{"compound": "(10-15)[1-210] symmetric tilt grain boundary of hcp Ru", "method": "r2SCAN meta-GGA", "d_min(Ru-Ru) [Å]": 2.38}
{"compound": "cubic RuAl", "space_group": "Pm-3m, cubic", "system": "(110)[1-11] shear loading, all other σ_ij = 0", "method": "r2SCAN meta-GGA", "remark": "past the first instability in r2SCAN", "d_min(Ru–Ru) at peak stress (neighbor pairs of the unstrained lattice) [Å]": 2.78, "longest Ru–Ru bond length at peak stress (bonds as defined in the unstrained crystal) [Å]": 3.37, "d_min(Al–Al) at peak stress (neighbor pairs of the unstrained lattice) [Å]": 2.78, "longest Al–Al bond length at peak stress (bonds as defined in the unstrained crystal) [Å]": 3.37, "shortest interatomic distance d(Ru–Al) at the highest stress for pairs that were neighbours before straining [Å]": 2.53, "d_max(Ru–Al) at peak stress over pairs that are neighbors at zero strain [Å]": 2.83}
{"compound": "orthorhombic Ru5Si3", "space_group": "Pbam, orthorhombic", "method": "rev-vdW-DF2", "nearest-neighbor Ru-Ru distance [Å]": 2.675, "d_min(Ru-Si) [Å]": 2.378, "nearest-neighbor Si-Si distance [Å]": 3.041}